CaSc2In9 (No. 123) / r²SCAN+D3(BJ)-ATM / density of electronic states g(E) within roughly 0.4 eV on either side of the Fermi level 0.434 states/eV per atom
Ni2InSn (No. 25), Ag dopant on a Ni site (Ag_Ni) (site 1 of 4), 1 in 12 / DFT-r2SCAN (remark: doubtful: the average over energy may be far from the value at the Fermi level itself, and can even change the other way) / density of electronic states g(E) within roughly 0.4 eV on either side of the Fermi level 0.484 states/eV per atom
B2 PdCu / HSE12s (remark: doubtful: the average over energy may be far from the value at the Fermi level itself, and can even change the other way) / density of electronic states g(E) within roughly 0.4 eV on either side of the Fermi level 0.284 states/eV per atom
TaWSSe3 (No. 187), neutral vacancy on the Se sublattice (V_Se) (site 2 of 3), 36-atom cell / optB88-vdW / density of electronic states g(E) within roughly 0.4 eV on either side of the Fermi level 0.335 states/eV per atom
Y2TaPd9 (P4/mmm) / WC / density of electronic states g(E) within roughly 0.4 eV on either side of the Fermi level 0.200 states/eV per atom
Ti5Se4 (No. 87) / PBEsol+SOC / density of electronic states g(E) within roughly 0.4 eV on either side of the Fermi level 0.743 states/eV per atom
TaNbFe2B2 (No. 38) / DFT-r2SCAN / density of electronic states g(E) within roughly 0.4 eV on either side of the Fermi level 0.340 states/eV per atom / electron spin polarization in an energy window around EF -14.86 % / largest local spin magnetic moment μ_spin 2.622 μB
Zr8C4O (No. 115), Si dopant on a C site (Si_C) (site 3 of 3), 1 in 8 / DFT-HSE06 / density of electronic states g(E) within roughly 0.4 eV on either side of the Fermi level 0.391 states/eV per atom
Cu2GeTe3 (No. 8), Ir dopant on a Ge site (Ir_Ge), 1 in 5 / DFT-PBEsol / density of electronic states g(E) within roughly 0.4 eV on either side of the Fermi level 0.305 states/eV per atom
La2Pd4GaAl3 (No. 21), neutral interstitial H (H_i), 30-atom cell / DFT-PBEsol / density of electronic states g(E) within roughly 0.4 eV on either side of the Fermi level 0.618 states/eV per atom
Ca2Ni3P4 (No. 115) / DFT-r2SCAN / density of electronic states g(E) within roughly 0.4 eV on either side of the Fermi level 0.480 states/eV per atom
Sb2CuCS2 (Cm) / DFT-r2SCAN / density of electronic states g(E) within roughly 0.4 eV on either side of the Fermi level 0.368 states/eV per atom
Ba2Pt3Zn6 (No. 157) / DFT-HSE06 / density of electronic states g(E) within roughly 0.4 eV on either side of the Fermi level 0.321 states/eV per atom
SrMgRh2Ge2 (No. 99), Sn dopant on a Ge site (Sn_Ge) (site 1 of 2), 1 in 8 / DFT-HSE06 / density of electronic states g(E) within roughly 0.4 eV on either side of the Fermi level 0.307 states/eV per atom
Ag6SnSb (P4/mmm), neutral Sn vacancy, 32-atom cell / HISS / density of electronic states g(E) within roughly 0.4 eV on either side of the Fermi level 0.245 states/eV per atom
Mg3Si2 (P4/mbm) / rev-vdW-DF2 / density of electronic states g(E) within roughly 0.4 eV on either side of the Fermi level 0.259 states/eV per atom
TaNb7P8 (No. 35), O dopant on a P site (O_P) (site 3 of 5), 6.25% O / r²SCAN+SOC / density of electronic states g(E) within roughly 0.4 eV on either side of the Fermi level 0.270 states/eV per atom
Be12W (No. 139), neutral vacancy on the Be sublattice (V_Be) (10-fold site), 52-atom cell / DFT-r2SCAN / density of electronic states g(E) within roughly 0.4 eV on either side of the Fermi level 0.142 states/eV per atom
Co2Ru4Ni6Cu3 (No. 12) / DFT-r2SCAN / density of electronic states g(E) within roughly 0.4 eV on either side of the Fermi level 0.940 states/eV per atom / electron spin polarization in an energy window around EF -28.94 % / largest local spin magnetic moment μ_spin 1.676 μB
Mg4Rh2Ag3 (No. 164), neutral Ag-on-Rh antisite (Ag_Rh), 36-atom cell / TM / density of electronic states g(E) within roughly 0.4 eV on either side of the Fermi level 0.321 states/eV per atom
Co4CuPt3Ni6 (No. 1) / DFT-HSE06 / density of electronic states g(E) within roughly 0.4 eV on either side of the Fermi level 0.302 states/eV per atom / electron spin polarization in an energy window around EF -31.18 % / largest local spin magnetic moment μ_spin 2.280 μB
PtAg3 (No. 221), Mo dopant on a Pt site (Mo_Pt), 11.1% Mo / DFT (LDA) / density of electronic states g(E) within roughly 0.4 eV on either side of the Fermi level 0.400 states/eV per atom / electron spin polarization in an energy window around EF -0.84 % / total spin moment per cell 4.025 μB / largest local spin magnetic moment μ_spin 2.708 μB
Nb8RhCo2Sb4 (No. 121), neutral vacancy on the Sb sublattice (V_Sb), 30-atom cell / OFR2 / density of electronic states g(E) within roughly 0.4 eV on either side of the Fermi level 0.854 states/eV per atom
GeSi6C6Sn (No. 8), neutral Sn self-interstitial (Sn_i), 28-atom cell / DFT-PBEsol / density of electronic states g(E) within roughly 0.4 eV on either side of the Fermi level 0.164 states/eV per atom